First-principles data

r²SCAN gives Ga2Ge2O7 (C2/c) a shear modulus of 55 GPa and a Young's modulus of 141 GPa.

r²SCAN predicts that Mn3IrGe (#198) has a density of 9.73 g/cm³, an energy above competing phases of -5 meV/atom, a cohesive energy of 4.47 eV/atom and a states at Fermi level of 0.47 per eV per atom.

HSE predicts that Au3Te6Se4 (P-1) has a theoretical band gap of 0.00 eV.

r²SCAN+rVV10 predicts that Rb3InBi2 (#72) has an energy of formation of -0.48 eV per atom.